Computed values

Crystal, Space group, System, Theory, Surface energy [J/m2]
MoNi8, I4/mmm, "(100) surface, 11.2 Å film", MACE-MPA-0 (machine-learned potential), 2.70
(001) Ti2Rh surface, #63, slab thickness = 6.5 Å, DFT (PBEsol), 2.17
(11-20) CsSnSb surface, #186, slab thickness = 9.0 Å, DFT (r2SCAN), 0.32
HgZnS2, Pmc21, "(010) surface, 6.9 Å film", DFT (r2SCAN), 0.25